## Sr5Sn2Te2 in Cmce
r2SCAN+rVV10 results
Te 5p PDOS per atom integrated over occupied states: 5.4
mean energy of the filled tellurium 5p states measured from the valence band edge: -2.95 eV

## TiCo4In in F-43m
r2SCAN meta-GGA results
In 5p PDOS per atom integrated over occupied states: 2.8
mean energy of the filled indium 5p states measured from the Fermi level: -3.74 eV

## C16H20CoN14 in P-1
r2SCAN+rVV10 shifted to the HSE06 gap results
refractive index n at 46° from [010] (λ = 589 nm): 1.59
refractive index n at 44° from [010] (λ = 589 nm): 1.68
index of refraction at 589 nm for light polarized 21° from the c-axis: 2.01

## CuBC4N4 in P-43m
r2SCAN meta-GGA results
E_f: 0.21 eV/atom